First-principles data

formula & symmetry & case & functional & remark & result \\
\hline
Cu2O(100) with 5.6 bridging OH/nm² (model of native copper oxide) & - & reaction [C6H6N]* + HfCl4 → Cl* + [C6H6N]HfCl3 at a full inhibitor layer of aniline (bound by aniline + OH* → C6H6N* + H2O; 4.2 per nm²), 1.43 nm² of surface per supercell & r²SCAN+rVV10 & not checked against measurements; from a constrained structure, not a true saddle & ΔETS (vs. separated reactants) 0.87 eV; activation energy Ea referenced to the adsorbed state 1.37 eV \\
gas-phase dissociative electron attachment e⁻ + pyridazine → C4H3N2 (SMILES [c]1ccnnc1) + H⁻ & - & - & CCSD(T)//ωB97X-D3(BJ) & not checked against measurements & minimum energy thermochemically required for the reaction at 0 K 4.03 eV \\
fourth intermediate in the aqueous cleavage of the Si-N bond of Si(NH2)3-N(CH3)SiH3 (a cluster model of SiCN) by HF with H3O⁺ & - & 3 further explicit waters, etchant at 1 mol/L, its parts already together, associative path; at this point: adduct & B3LYP-D4/C-PCM & - & length of the Si–N bond to the leaving group 1.962 Å \\
monoclinic ZrO2 & P21/c & Ru on Zr's site, net spin 1 μB at charge -3 and 0 μB at charge -4, in a metastable form at charge -3 & HISS & one charge is never the lowest (negative U) & configuration-coordinate difference ΔQ between the q = -3 and q = -4 equilibrium geometries 7.88 amu^½ Å; largest atomic displacement between the -3 and -4 charge states 0.96 Å \\
hexagonal La2O3 & P-3m1 & interstitial Mo & r²SCAN with HSE06 band edges & a lower state may be missing; less sure for a partly filled d or f shell; r2SCAN misplaces the host's 4f levels; an unsure finite-size correction; the host's gap may be too narrow & (6+/4+) level relative to the valence band maximum 1.80 eV; (6+/4+) level's depth below the conduction band minimum 3.49 eV; (4+/3+) level relative to the valence band maximum 2.22 eV; (4+/3+) level's depth below the conduction band minimum 3.06 eV \\
hexagonal 4H polymorph of NdInO3 & - & space group P31c, zero stress & HSE06 on r²SCAN+rVV10 geometries & not checked against measurements; the 4H hexagonal cell is probably only metastable; the 4H hexagonal cell's phonons weren't tested; 4f levels left out & calculated band-gap energy 4.36 eV \\
α-cristobalite SiO2(101) with 4.9 single silanols per nm² & - & F atom (bonded to Zr; one of 4 alike) of intact adsorbed ZrF4, coverage 0.61 per nm² & HSE06 ΔSCF on r²SCAN+rVV10 geometries & its lab check passed, but had no case like this & F 1s core ionization energy (relative to the vacuum level of the surface with no adsorbate, calibrated using one experimental peak) 690.89 eV \\
pair of (001) TiN electrodes separated by amorphous HfO2 and amorphous SiO2 (stack enriched in O by 1.7 atoms/nm²) & - & Ti atom (bonded to 5 N at 2.02 to 2.16 Å and 1 F at 2.23 Å; bonded to the added F; in the electrode's outer plane against the amorphous SiO2) at F on O's site (2.1 Å into the amorphous SiO2 from the electrode's outer plane) in a stack & PBEsol ΔSCF on r²SCAN geometries & atoms' shifts narrowly missed their lab check; one small model of the interface & Ti 2p chemical shift relative to the same atom in the absence of the defect -0.64 eV; initial-state contribution to the Ti 2p core-level shift relative to the same atom without the defect -0.41 eV; final-state contribution to the Ti 2p core-level shift relative to the same atom without the defect -0.23 eV \\
non-crystalline SiBCN with 8 atom % H (represented by Si28B24N54C8H10) & - & reaction Si-C + H2O → Si-OH + H-C of one molecule with one Si-C bond, saddle-point configuration for scission of one 1.9 Å bond selected as typical, 2 N and 2 C on the attacked Si, 2 B and 2 Si on the outgoing C, whose other bonds start at 95°, 115° and 130° to it & r²SCAN+rVV10 & the glass is a bond-switching model; other bonds change too; the attacked bond doesn't fully break & imaginary-mode wavenumber with the rest of the host held rigid 1095 cm⁻¹; r(Si_attacked–C_leaving) 2.02 Å; Si–O distance (attacked atom to the molecule's O) 2.42 Å; O–H distance (O from the molecule, H the transferred atom) 1.33 Å; C···H distance (leaving atom to transferred atom) 1.38 Å \\
zincblende GeSi & - & Cu-on-Ge substitution & HSE06 & this method missed its lab check on levels & photoluminescence linewidth at 300 K for recombination of a valence-band hole with the defect in charge state -2 0.20 eV \\
gaseous AlMe(OH2) & - & name: aqua(methyl)aluminium & CCSD(T)//ωB97X-D3(BJ) & not checked against measurements; more diffuse functions might bind the anion more; the ion is at best metastable; a dipole-bound anion wouldn't show in this basis & AEA (anion consists of loosely bound fragments) 0.02 eV \\
HZO & P-1, #2 & F interstitial defect, ordered alloy & r²SCAN with HSE06 band edges & a lower state may be missing; the guest may have taken a host atom's site; the host's gap may be too narrow; the carriers probably lie mostly on the host's atoms & (+/−) level relative to the valence band maximum 1.76 eV; (+/−) level's depth below the conduction band minimum 3.62 eV \\
wurtzite gallium nitride & P6_3mc, #186 & N–H defect pair (N_i–H_i), in the q = 0 charge state & r2SCAN & - & Bader charge of one N atom 0.5 Å from the defect center -1.01 e; Bader charge of one N atom 1.7 Å from the defect center -1.10 e; 2-atom average of the Ga net atomic charge (Bader) at 2.0 Å from the defect center 1.62 e; Bader charge of one Ga atom 2.4 Å from the defect center 1.61 e; Bader charge of one N atom 2.5 Å from the defect center -1.61 e; Bader charge of one N atom 2.6 Å from the defect center -1.61 e \\
clean Si(001)-(2×1) apart from the reaction site & - & reaction SiH2Cl* → SiHCl* + H* (decomposition of an adsorbed fragment; the group's H moves to a surface Si atom that is bonded to its site, and its Si atom bonds to a surface Si atom that is bonded to its site) at neighbouring atoms of two dimers in one row (Si-SiH2Cl and Si-Cl), slab model with a 2.36 nm² lateral cell & RPBE//r²SCAN+rVV10 & not checked against measurements; a bare dimer is flat rather than buckled in some state & reaction energy (ΔE_rxn) 0.06 eV \\
dititanium nitride & P4_2/mnm, #136 & F interstitial defect, F at its preferred site, with 6 Ti and 2 N in its coordination shell & r2SCAN & - & Bader charge on F -0.87 e; volume of the F atom's Bader basin 9.0 Å^3 \\
SrZrO3 crystallized in a perovskite lattice & - & monodomain (110) epilayer at 0 K, +2% equibiaxial strain, Pnma, pseudocubic a ≤ b, fixed-strain boundary conditions & LDA & not checked against measurements & large-signal εr (E ⊥ film plane, ±1 MV/cm) 33.6; electric-field-induced polarisation normal to the film plane at 1 MV/cm 2.89 μC/cm2; energy-storage density W at 1 MV/cm normal to the film 1.46 J/cm³ \\
SiH(NMe2)3 adsorbed on β-Si3N4(0001) with 6.0 F and 6.0 NH per nm² & - & intact molecule, surface coverage 0.67 nm^-2 & HSE06-D3//r²SCAN+rVV10 & not checked against measurements & E_ads (negative for stable adsorption) -0.73 eV \\
aqueous-phase reaction between HCl and Hf(OH)3(OAl(OH)2(H2O)) producing Al(OH)3(H2O) and HfCl(OH)3 & - & undissociated solutes at 1 mol L⁻¹ in pure water, no explicit solvent molecules & LC-ωPBE-D3(BJ)/SMD//B3LYP-D4 & checked against only a few measurements & reaction free energy at 25 °C -26.3 kJ/mol \\
Ga2O3 (amorphous) & - & Ga atom (bonded to 4 O; 2.56 Å from the defect) at interstitial H (charge -1; as H on metal; nearest metals Ga at 1.6 Å, Ga at 2.3 Å, Ga at 2.6 Å, Ga at 2.7 Å and Ga at 3.1 Å) & LAK on r²SCAN geometries & such values missed their lab check; a learned potential made the glass; usually not the lowest form at this charge; includes a lasting rearrangement of the glass & ⁷¹Ga C_Q -7.3 MHz \\
amorphous InGaZnO_x (In/Ga/Zn molar ratio 1/2/1) & - & H atom (neighbours Zn at 1.86 Å (which has 3 O), In at 2.09 Å (5 O); nearest O at 2.67 and 2.71 Å; H at 0.930 Å) at an O vacancy holding two H (charge +1; as H2; the missing O was bonded to 2 In, 1 Ga and 1 Zn; nearest metals Zn at 2.3 Å, In at 2.3 Å, In at 2.5 Å, Ga at 2.5 Å and In at 3.3 Å) & LAK on r²SCAN geometries & not checked against measurements; a learned potential made the glass; this form is never the stable one in HSE06 & isotropic part of the ¹H hyperfine tensor 227 MHz; ¹H hyperfine coupling tensor principal component (smallest in magnitude) 213 MHz; ¹H hyperfine interaction along the principal axis of second-strongest coupling 219 MHz; ¹H hyperfine coupling tensor principal component (largest in magnitude) 249 MHz \\
monoclinic (P21/c) ZrO2 with Te on 6.25% of the cation sites & - & stress-free, one quasi-random Zr30Te2O64 cell & PBEsol & not checked against measurements & calculated band-gap energy (counting any defect levels) 3.00 eV \\
amorphous indium-gallium oxide (1:5 In:Ga) & - & O atom (bonded to 3 Ga; 3.17 Å from the defect) at interstitial H (charge +1; as a hydroxyl; nearest metals In at 2.4 Å, Ga at 2.5 Å, In at 2.6 Å, Ga at 3.0 Å and Ga at 3.4 Å) & r2SCAN & not checked against measurements; a learned potential made the glass; without the cell's charged background, about 0.2 eV higher per unit of positive charge; with the core hole its sign may differ & initial-state ΔBE(O 1s) vs. the O mean in the defect-free film 0.06 eV; defect-induced initial-state shift in the O 1s binding energy of the same atom 0.00 eV \\
aqueous-phase oxidation of Si(OH)3-SnH3 (a model cluster for SiGeSn) with H2O2 at the Si-Sn bond & - & 3 more waters included explicitly, 1 mol dm⁻³ etchant, oxidation proceeds stepwise & ωB97M-V/SMD//B3LYP-D4 & this method missed its lab check & ΔG‡(25 °C, largest rise from reactants or any earlier minimum) 70.3 kJ/mol; log10 of the Eyring rate constant per bond (s⁻¹) at 25 °C and 1 M etchant 0.5; log10 k_Eyring (second order, per bond, k in L mol⁻¹ s⁻¹, dilute limit, 25 °C) 0.5 \\
gas-phase reaction Fe(dmap)2 + H2O → Fe(OH)(dmap) + Hdmap & - & dmap: 1-dimethylamino-2-propoxo & ωB97M(2)//PBE0-D3(BJ) & not checked against measurements; a ground state's spin is unsure & reaction enthalpy at 298 K 62.2 kJ/mol \\